indium zinc oxide (amorphous, 1 In per 5 Zn), In atom (neighbours O at 2.11, 2.11, 2.12, 2.17 and 2.32 Å; nearest metal Zn at 2.89 Å; 2.74 Å from the defect) at interstitial H (charge 0; as H on metal; nearest metals Zn at 1.6 Å, Zn at 1.8 Å, In at 2.7 Å, Zn at 2.9 Å and Zn at 2.9 Å) by HSE06 on r2SCAN geometries (remark: a learned potential made the glass; the structure isn't a minimum in HSE06; this form is never the stable one in HSE06) -> site-projected s spin magnetisation (PAW sphere) -0.002 electrons, p-electron spin moment of the atom within its PAW sphere -0.003 electrons, d-orbital spin population in the atom's PAW sphere -0.001 electrons
Rh(c-CCHCHCHCH)(CH2CHCHCH2)* → Rh(CH2CHCHCH2)* + c-CCHCHCHCH* on Rh(211) by rev-vdW-DF2 (remark: this method missed its lab check; no saddle, and the path may rise further) -> peak energy of the proposed reaction pathway with respect to the adsorbed reactant 0.52 eV